Simulation summary

When P-site-doped AlP (F-43m) with 7.6×10²⁰ Si atoms per cm³ (3.12% of that sublattice) (ordered neutral dopants, r2SCAN lattice parameters of the pristine host, site symmetry -43m, spin-orbit coupling neglected) is calculated with r2SCAN meta-GGA (remark: not checked against measurements; another form is close in energy, and other methods may prefer it; its carriers are neither clearly free nor bound; the valence band edge is ill-defined), the shift on doping of the lowest level into which the valence band edge splits (minority spin) is -0.246 eV, the spectral weight of the lowest level into which the valence band edge splits (minority spin) is 43 %, the shift on doping of the second-lowest level into which the valence band edge splits (minority spin) is 0.358 eV and the spectral weight of the second-lowest level into which the valence band edge splits (minority spin) is 55 %.
We ran r²SCAN ΔSCF on r²SCAN+rVV10 geometries on a Si atom (in H5Si2; bonded to 3 H and Si) of reacted Si2H6 (split into H5Si2 (on Hf and O) and H (on Hf)) on pristine (001) facet of m-HfO2 (surface coverage 0.95 nm⁻²) (remark: not checked against measurements; the surface is metastable, as it has a lower form; other products may be lower) and found that its core-level Si 2p3/2 binding-energy shift (relative to Si bonded to 3 H and Si in gaseous Si2H6) is -0.53 eV, its initial-state part of the Si 2p3/2 shift (relative to Si bonded to 3 H and Si in gaseous Si2H6) is 0.60 eV and its final-state (screening) part of the Si 2p3/2 shift (relative to Si bonded to 3 H and Si in gaseous Si2H6) is -1.13 eV.
We ran optB88-vdW//rev-vdW-DF2 on Si2H6* → 2 SiH3* on acac-precovered Ru(0001) (2.5 acac/nm²) (1.59 nm² cell, acac: acetylacetonate) (remark: the same calculation in rev-vdW-DF2 missed its lab check on clean surfaces' barriers; any barrier to entering the layer is left out) and found that its energy of the transition state relative to the gas-phase reactant is -3.51 eV.
When Sb at the Zn position in zinc telluride (ZnTe) (lowest-energy configuration for each charge state) is calculated with HSE06 hybrid DFT (remark: not checked against measurements), the change in formation energy at a hydrostatic volume change of -1.5% (charge 0) is 104 meV, the change in formation energy at a hydrostatic volume change of +1.5% (charge 0) is -105 meV, the change in formation energy at -2% biaxial strain in the (001) plane in the most favourable orientation (charge 0) is 109 meV, the change in formation energy at +2% biaxial strain in the (001) plane in the most favourable orientation (charge 0) is -149 meV, the change in formation energy at -1% strain under uniaxial stress along [110] in the most favourable orientation (charge 0) is 18 meV and the change in formation energy at +1% strain under uniaxial stress along [110] in the most favourable orientation (charge 0) is -46 meV.